| Compound | Space group | Case | Functional | Remark | Migration volume along c [Å3] | Attempt frequency ν* along the c axis (Vineyard) [THz] | Modulus of the saddle-point imaginary phonon frequency for c-axis migration [THz] |
|---|---|---|---|---|---|---|---|
| WSi2 | #139 | tungsten self-interstitial | r2SCAN | not checked against measurements; its lowest form is W on Si's site plus Si interstitial; a lower path may exist | 4.8 | 27 | 3.0 |